We ran PBE on Ga at the Si position in orthorhombic LiSi2N3 (Cmc21) (1 of 12 replaced) and found that its lattice constant a is 9.316 Å, its lattice constant b is 5.364 Å, its lattice constant c is 4.842 Å, its mean distance from the doped site to its 4 nearest neighbours is 1.914 Å and its change in volume per atom is 1.917 %. When rhombohedral Zr4C3N (R-3m) is calculated with PBE, the lattice constant a is 3.314 Å and the lattice constant c is 32.41 Å. We ran LDA on Ge substituting for In (site 4 of 5) in In5GaP3As3 (P3m1) (1 in 20) and found that its lattice constant a is 4.133 Å, its lattice constant c is 20.22 Å, its mean distance from the doped site to its 4 nearest neighbours is 2.429 Å and its change in volume per atom is -0.469 %. When C at the N position in tetragonal B2PN (P-4m2) (1 of 8 replaced) is calculated with r²SCAN, the lattice constant a is 2.884 Å, the lattice constant c is 4.182 Å, the mean distance from the doped site to its 4 nearest neighbours is 1.685 Å and the change in volume per atom is -0.086 %. When MgSn2GeO4 (Pm) is calculated with rVV10, the lattice constant a is 5.941 Å, the lattice constant b is 3.985 Å, the lattice constant c is 6.136 Å, the density is 4.714 g/cm³, the mean distance to the nearest neighbour is 2.067 Å and the β of the conventional cell is 105.0 °. When Al at the Co position (next to 10 Co and 2 Ru) in monoclinic RuCo6 intermetallic (C2/m) (16.7% Al-doped) is calculated with PBEsol (remark: doubtful), the lattice constant a is 7.886 Å, the lattice constant b is 3.547 Å, the lattice constant c is 5.616 Å, the mean distance from the doped site to its 12 nearest neighbours is 2.530 Å and the change in volume per atom is 3.111 %. We ran PBE on MgCdZn2O4 (P3m1) and found that its lattice constant a is 3.355 Å and its lattice constant c is 21.95 Å. We ran PBE on galena (lead sulphide) and found that its lattice constant a is 6.015 Å. Experimentally, it has a = 5.94 Å (cubic).